We ran r2SCAN on a substitutional Sr impurity at the K site (SrK) in KSb2 (C2/m) (doped with 16.7% strontium) and found that its lattice constant a is 13.22 Å, its lattice constant b is 4.229 Å, its lattice constant c is 8.400 Å, its mean distance from the doped site to its 11 nearest neighbours is 3.814 Å and its change in volume per atom is -2.388 %.
When a substitutional F impurity at the O site (FO) (site 1 of 2) in YSi2NbO8 (I-4) (substituted fraction x = 1/16) is calculated with PBEsol, the lattice constant a is 4.800 Å, the lattice constant c is 10.57 Å, the mean distance from the doped site to its nearest neighbour is 1.962 Å and the change in volume per atom is 2.486 %.
When Al substituting for Mn (site 2 of 2) in olivine-type Mn2SiS4 (Pnma) (1 in 8) is calculated with PBEsol, the lattice constant a is 12.41 Å, the lattice constant b is 7.268 Å, the lattice constant c is 5.824 Å, the mean distance from the doped site to its 6 nearest neighbours is 2.440 Å and the change in volume per atom is -1.966 %.
We ran PBEsol on ZrNbO4 (P-4m2) and found that its lattice constant a is 3.559 Å, its lattice constant c is 5.059 Å, its density is 6.431 g/cm³, its mean distance to the nearest neighbour is 2.058 Å and its mean distance from Zr to its 4 nearest neighbours is 2.074 Å.
Experiment gives ZrTe (P63/mmc) a = 3.953, c = 6.647 Å (NiAs type, 298 K). We ran PBE on NiAs-type zirconium monotelluride (P6_3/mmc) and found that its lattice constant a is 3.747 Å, its lattice constant c is 7.934 Å, its density is 7.532 g/cm³, its mean distance to the nearest neighbour is 2.935 Å and its shortest distance between two atoms is 2.935 Å.
We ran PBEsol on a substitutional Cd impurity at the Al site (CdAl) in AlAsN2O (Cc) (substituted fraction x = 1/6) and found that its lattice constant a is 9.526 Å, its lattice constant b is 5.844 Å, its lattice constant c is 5.090 Å, its mean distance from the doped site to its 4 nearest neighbours is 2.140 Å and its change in volume per atom is 3.017 %.
We ran r2SCAN on a substitutional Ga impurity at the Cd site (GaCd) in ordered Cd0.5Hg0.5Te (P-4m2) (substituted fraction x = 1/8) and found that its lattice constant a is 4.650 Å, its lattice constant c is 6.568 Å, its mean distance from the doped site to its 4 nearest neighbours is 2.701 Å and its change in volume per atom is 0.201 %.
We ran PBEsol on ordered In0.25Al0.75N (P3m1) and found that its lattice constant a is 3.207 Å, its lattice constant c is 10.46 Å, its density is 4.488 g/cm³, its mean distance to the nearest neighbour is 1.914 Å and its shortest distance between two atoms is 1.873 Å.
In the lab, unstrained SiO2 (β-cristobalite, I-42d) shows a = 5.07, c = 7.17 Å. When beta-cristobalite silica (I-42d) (ε_biaxial = +1%, strain plane (001)) is calculated with PBE, the lattice constant a is 5.092 Å and the lattice constant c is 7.358 Å.
We ran PBE on Mo substituting for Ta in K2TaNbO6 (P4mm) (1 in 4) and found that its lattice constant a is 4.005 Å, its lattice constant c is 8.197 Å, its mean distance from the doped site to its 6 nearest neighbours is 1.985 Å and its change in volume per atom is -0.599 %.
We ran r2SCAN on a substitutional P impurity at the S site (PS) in copper(I) sulfide (Cmcm) (substituted fraction x = 1/8) and found that its lattice constant a is 3.869 Å, its lattice constant b is 6.962 Å, its lattice constant c is 7.212 Å, its mean distance from the doped site to its 5 nearest neighbours is 2.219 Å and its change in volume per atom is -0.141 %.
When Fe substituting for Ni in TiNiSi2 (Pmmm) (1 in 8) is calculated with PBEsol, the lattice constant a is 3.507 Å, the lattice constant b is 3.733 Å, the lattice constant c is 3.800 Å, the mean distance from the doped site to its 12 nearest neighbours is 2.579 Å and the change in volume per atom is 0.069 %.
We ran PBE on a substitutional Eu impurity at the Ba site (EuBa) in Ba2YCu3O8 (P4/mmm) (substituted fraction x = 1/4) and found that its lattice constant a is 3.890 Å, its lattice constant c is 11.61 Å, its mean distance from the doped site to its 8 nearest neighbours is 2.585 Å and its change in volume per atom is -1.214 %.
We ran PBE on a substitutional N impurity at the C site (NC) (site 5 of 7) in 21R-silicon carbide (doped with 14.3% nitrogen) and found that its lattice constant a is 3.093 Å, its lattice constant c is 52.59 Å, its mean distance from the doped site to its 4 nearest neighbours is 1.884 Å and its change in volume per atom is -1.081 %.
We ran PBEsol on Sr2GaSbO6 (P4/mbm) and found that its lattice constant a is 5.493 Å and its lattice constant c is 8.140 Å.
In experiments on ZnS (R3m), a = 3.822, c = 46.79 Å (SiC-type polytype, c = 46.79 A). In experiments on ZnS (wurtzite 2H, P63mc), the density is 4.09 g/cm³ (X-ray density). We ran PBE on 15R-zinc sulfide (R3m) and found that its lattice constant a is 3.849 Å, its lattice constant c is 47.22 Å, its density is 4.007 g/cm³, its mean distance to the nearest neighbour is 2.357 Å and its shortest distance between two atoms is 2.357 Å.
We ran PBEsol on Ti8Si7Ge (C2/m) and found that its lattice constant a is 8.305 Å, its lattice constant b is 7.242 Å and its lattice constant c is 8.660 Å.
We ran PBEsol on a substitutional Cl impurity at the O site (ClO) (next to 1 Mn and 2 Ru) in RuMnO4 (Cmmm) (doped with 12.5% chlorine) (remark: doubtful) and found that its lattice constant a is 6.283 Å, its lattice constant b is 6.867 Å, its lattice constant c is 2.925 Å, its mean distance from the doped site to its 3 nearest neighbours is 2.256 Å and its change in volume per atom is 8.277 %.
We ran PBEsol on a substitutional Ti impurity at the Ta site (TiTa) in alpha-tantalum hemicarbide (P-3m1) (substituted fraction x = 1/18) and found that its lattice constant a is 3.093 Å, its lattice constant c is 4.920 Å, its mean distance from the doped site to its 3 nearest neighbours is 2.154 Å and its change in volume per atom is -0.307 %.
We ran PBEsol on a substitutional Mg impurity at the Li site (MgLi) in lithium hydride (R-3m) (-2.4% (111) epitaxial strain, dopant fraction 1/27) and found that its lattice constant a is 2.747 Å, its mean distance from the doped site to its 6 nearest neighbours is 1.948 Å and its change in volume per atom is 0.485 %.
When a substitutional Sb impurity at the S site (SbS) (site 2 of 2) in Na2AgIn3S6 (C2/m) (substituted fraction x = 1/18) is calculated with PBEsol, the lattice constant a is 6.610 Å, the lattice constant b is 11.43 Å, the lattice constant c is 6.902 Å, the mean distance from the doped site to its 6 nearest neighbours is 2.886 Å and the change in volume per atom is 2.540 %.
We ran PBE on a substitutional Au impurity at the Ni site (AuNi) in orthorhombic nickel monosilicide (Pnma) (doped with 6.25% gold) and found that its lattice constant a is 5.205 Å, its lattice constant b is 3.410 Å, its lattice constant c is 5.649 Å, its mean distance from the doped site to its 10 nearest neighbours is 2.607 Å and its change in volume per atom is 2.528 %.
Measurements on CaB6 (Pm-3m) find a = 4.15 Å (CaB6 type (D21)) and a density of 2460 kg/m³ (CaB6 type). When CaB6 (Pm-3m) is calculated with r2SCAN, the lattice constant a is 4.138 Å, the density is 2.459 g/cm³, the mean distance to the nearest neighbour is 1.866 Å and the shortest distance between two atoms is 1.669 Å.
When ZrTi2N3 (P-3m1) is calculated with r2SCAN, the lattice constant a is 3.086 Å and the lattice constant c is 7.552 Å.